Simulation summary

free-standing wz-AlN(0001) (bulk space group P6_3mc, thickness of 6 cation layers), adsorption of NH2⁻ at the positive polar face and H⁺ at the opposite face, each at an areal density of 3 per 33 Å², 2×2 cell / r2SCAN+rVV10 (remark: not checked against measurements) / tensile surface stress along the 6.20 Å in-plane lattice vector (compression negative): 0.77 N/m / surface stress in the in-plane direction orthogonal to the 6.20 Å edge of the surface cell (positive values tensile): 1.45 N/m / absolute shear surface stress along the 6.20 Å lattice vector: 0.58 N/m